Computed values

Within r2SCAN+U, CoAs2O4 (P42/mbc) is found to have a net magnetic moment μ of 0.0 Bohr magnetons per atom.

Sn6SiO8 (F-43m) was studied in hybrid DFT (HSE06), where its net magnetic moment μ equals 0.0 Bohr magnetons per atom.

Within DFT (r2SCAN), ScRbF4 (Pmmn) is found to have a net magnetic moment μ of 0.0 Bohr magnetons per atom.

Within DFT (r2SCAN), TaZn2Sr4SbO10F2 (Cm) is found to have a net magnetic moment μ of 0.0 Bohr magnetons per atom.